First-principles data

1. NaMgP (space group P4/nmm): r2SCAN valence-band separation Ev1 − Ev2 0.00 eV
2. orthorhombic Sc3As2Se (space group Immm): r2SCAN (remark: metallic, and in good metals electrons carry most of the heat) electronic part of the thermal conductivity at 300 K derived from the electrical resistivity via the W–F law 44 W/(m·K), Pugh's ductility index (B/G) 1.45, longitudinal wave velocity 5.94 km s⁻¹, shear-wave speed cs 3.57 km s⁻¹, vm 3.94 km s⁻¹, T_Debye 429 K, κL,min 0.97 W/(m·K)